First-principles data

V2H (I41/amd), N substituting for H, 12.5% N
functional: DFT-PBE
near-Fermi-level density of states (DOS, window half-width ≈ 0.4 eV): 0.622 states/eV per atom